Computed values

When [MnF2(H2O)4](aq) (octahedral, sextet) is calculated with B3LYP-D4/C-PCM with no outer waters, the largest harmonic wavenumber is 3836 cm⁻¹.
When interstitial N in InGaZnO4 [P2/m] (Ga and Zn ordered in rows, charge 0, C1 but nearly Cs symmetry, local vibrational mode: the 2nd highest of 2, an asymmetric Ga-N-In stretch) is calculated with RPBE at r2SCAN's lattice (remark: its lab check passed, but had no case like this), the harmonic frequency is 739 cm⁻¹.
When a periodically ordered alloy containing 1 Al_Ga per 4 Ga lattice sites in GaN (gallium nitride) [P63mc] (wurtzite structure, neutral Ga3AlN4 cell of symmetry P3m1, Al fills whole (0001) planes, in shear on (10-10) along [-12-10], other stresses relaxed) is calculated with PBEsol (remark: not checked against measurements; earlier instabilities weren't tested), the ideal shear strength (ISS) taken as the first peak in true stress is 18.8 GPa, the γ_eng at τ_peak is 26.3 % and the Δτ_ideal/τ_ideal(pure host) is -2.0 %.
When a C atom (in CH; bonded to H, and to 3 Rh of the surface) of reacted CH2 (split into CH (on Rh) and H (on Rh)) on clean Rh(111) (coverage 1.01 per nm²) is calculated with r2SCAN ΔSCF on r2SCAN+rVV10 geometries (remark: not checked against measurements; other products may be lower), the XPS chemical shift of C 1s vs. C bonded to 4 H in CH4(g) (adsorbate-free surface work function added) is -2.35 eV, the initial-state contribution to ΔCEBE(C 1s) w.r.t. C bonded to 4 H in an isolated CH4 molecule, with the work function φ of the adsorbate-free slab added is 2.69 eV and the core-hole relaxation component of the carbon 1s binding energy shift relative to C bonded to 4 H in an isolated CH4 molecule, vacuum-aligned by adding the work function of the adsorbate-free slab is -5.04 eV.
We ran HSE06//r2SCAN+rVV10 on a hydroxylated β-Ga2O3(010) slab with terminal and bridging OH densities of 5.8 and 5.8 nm⁻², respectively, plus 5.8 adsorbed HCl per nm² (1.37 nm² cell) (remark: a rebuilt layer, which a real surface needn't reach) and found that its E_VBM − E_vac for the upper half of the slab is -7.85 eV and its E_LUMO − E_vac for the upper half of the slab is -3.28 eV.
When CH3CH2CH2CH adsorbed on N/Ti-terminated TiN(100) is calculated with rev-vdW-DF2 (remark: this method missed its lab check), the formation energy (reference species: CH4(g), H2(g)) is 3.46 eV.
We ran PBE0-D3(BJ)//ωB97X-D3(BJ) on the gas-phase ion-pair formation e⁻ + SbH2(NMe2) → SbH(NMe2)⁺ + H⁻ + e⁻ (remark: not checked against measurements) and found that its 0 K thermochemical limit for the reaction is 8.74 eV.
We ran HSE06 on r2SCAN geometries on a Zn atom (bonded to 4 O at 1.97 to 2.05 Å) in amorphous In-Ga-Zn oxide (In:Ga:Zn = 3:1:2) (defect-free, quenched sample 2) (remark: such values missed their lab check; a learned potential made the glass) and found that its ⁶⁷Zn NQCC (C_Q) is 16.6 MHz.
When a Zn atom (bonded to 4 O; 2.68 Å from the defect) at interstitial H (charge +1; as a hydroxyl; nearest metals Ga at 2.3 Å, Ga at 2.3 Å, Zn at 2.7 Å, In at 2.8 Å and Zn at 3.0 Å) in amorphous indium gallium zinc oxide with an atomic ratio of In:Ga:Zn = 2:1:2 is calculated with HSE06 on r2SCAN geometries (remark: such values missed their lab check; a learned potential made the glass), the ⁶⁷Zn NQCC (C_Q) is 21.5 MHz.
We ran r2SCAN on r2SCAN+rVV10 geometries on one Ne atom in amorphous SiCN:H dielectric whose H atomic fraction is 39% (represented by Si36N22C28H54) (at one cell's bottleneck, centred 1.96 Å from the nearest atom of the undisturbed glass, closest contact Ne to H 2.19 Å) (remark: not checked against measurements; the glass is a bond-switching model) and found that its activation energy for permeation, from the gas phase to the top of the easiest path through the glass is 0.20 eV and its overall diffusion barrier along the optimal minimum-energy path (MEP) through the glass, referenced to the lowest-energy site is 0.24 eV.
We ran HSE06 on r2SCAN+rVV10 geometries on a 6-layer MoS2 slab with the stacking sequence AbA BcB CaC AbA BcB CaC (sites lettered from the bottom, anions in capitals) (remark: not checked against measurements) and found that its valence band edge Ev at the zone centre relative to the vacuum above the top surface is -5.837 eV, its layer-projected weight of the valence band maximum (VBM) on layer 1 from the bottom is 0.00 %, its layer-projected weight of the valence band maximum (VBM) on layer 2 from the bottom is 2 %, its layer-projected weight of the valence band maximum (VBM) on layer 3 from the bottom is 12 %, its layer-projected weight of the valence band maximum (VBM) on layer 4 from the bottom is 32 % and its layer-projected weight of the valence band maximum (VBM) on layer 5 from the bottom is 40 %.
When an isolated 1.16 nm thick (100) slab of Ir (iridium) [Fm-3m] (6 atomic layers, with 6.7 F atoms/nm² adsorbed in an ordered layer on the top face) is calculated with r2SCAN, the separation of atomic planes 1 and 2 from the top after relaxation is 1.858 angstrom, the separation of atomic planes 2 and 3 from the top after relaxation is 1.929 angstrom and the separation of atomic planes 3 and 4 from the top after relaxation is 1.939 angstrom.
When SiCl2F2* → SiClF2* + Cl* on Co/Si-terminated CoSi(100) is calculated with r2SCAN+rVV10//rev-vdW-DF2 (remark: not checked against measurements; an adsorbed state has a lower form, perhaps behind a barrier; the slab's lower magnetic state isn't used), the energy change of the surface reaction, each species adsorbed on its own is -1.11 eV.
When a C atom (in C3H7Cl2Si; bonded to 3 H and C) of the adsorbed product of the step O-H* + Si(nPr)Cl3 → O-Si(nPr)Cl2* + HCl on hydroxylated m-HfO2(-111) with terminal and bridging OH coverages of 2.3 and 2.3 nm⁻² (coverage 0.76 per nm²) is calculated with r2SCAN on r2SCAN+rVV10 geometries (remark: the product may have lower forms), the ground-state QTAIM charge of C is -0.01 e, the Bader charge on core-ionised C, counting the hole's positive charge is -1.09 e and the Bader electrons gained by the adsorbate upon core-hole creation (overestimates the charge transfer) is 0.10.
When the etch step (*O)3SiF + H(g) → (*O)2SiF• + *OH (H• breaking the Si-O back bond, from the O side) on OH-covered amorphous SiO2 (4.1 nm⁻²) (at a site where one Si atom starts bonded to F at 1.58, O at 1.60, O at 1.61, O at 1.63 Å, 1.45 nm² cell) is calculated with r2SCAN+rVV10 (remark: one patch of a glass that a learned potential made; one site of one small amorphous model; the reference surface relaxed to a lower form; the surface is metastable, as it has a lower form), the r(O-H) at the TS, bond formed is 1.21 angstrom, the r(Si-O) at the TS, bond broken is 1.82 angstrom and the ω_imag at the TS, lower bound on its absolute value is 1104 cm⁻¹.
When the reaction N(CH3)2* + NH3* → HN(CH3)2* + NH2* on N-terminated ε-TaN(10-11) is calculated with harmonic transition-state theory on r2SCAN+rVV10//rev-vdW-DF2 (remark: the same calculation in rev-vdW-DF2 missed its lab check on barriers), the log10 of the site-normalized forward rate constant in s⁻¹ at unit coverages, 200 °C is 0.9, the log10 of the site-normalized forward rate constant in s⁻¹ at unit coverages, 300 °C is 2.9, the log10 of the site-normalized forward rate constant in s⁻¹ at unit coverages, 400 °C is 4.2 and the log10 of the reverse reaction rate per site in s⁻¹ at unit coverages and 300 °C is 0.6.